First-principles data

- Ni3Zn [Pm-3m, no. 221]: DFT-PBEsol density of states N(E) averaged over approximately E_F ± 0.4 eV 1.231 states/eV per atom, spin polarisation of the electronic states near the Fermi level -34.51 %, maximum site-projected spin moment 0.421 μB
- Ag3Cu3Sn2 [Pmm2, no. 25], at a (100) biaxial strain of -0.75%, indices referred to the ordered structure's axes: DFT (LDA) density of states N(E) averaged over approximately E_F ± 0.4 eV 0.252 states/eV per atom